First-principles data

HSE run on silver indium aluminum selenide AgInAl4Se8 in C2, monoclinic finished: calculated E_gap = 1.8 eV
HSE run on lithium samarium yttrium telluride Li4SmY3Te8 in R-3m, rhombohedral (remark: 4f levels left out) finished: calculated E_gap = 1.5 eV
HSE run on praseodymium cobalt bromide Pr6CoBr10 in P-1, triclinic (remark: 4f levels left out) finished: calculated E_gap = 0.8 eV
r2SCAN+rVV10 run on C14H10BrF3O4 in P-1, triclinic finished: calculated E_gap = 2.8 eV
r²SCAN run on ZrTi2Fe in P4/mmm finished: calculated E_gap = 0.0 eV
r²SCAN run on Cr2MnRh6 in C2/m finished: calculated E_gap = 0.0 eV
r2SCAN+rVV10 run on potassium praseodymium terbium selenide K3Pr2TbSe6 in C2/m, monoclinic (remark: 4f levels left out) finished: calculated E_gap = 2.2 eV
HSE run on iridium fluoride IrF4 in P212121, orthorhombic finished: calculated E_gap = 2.2 eV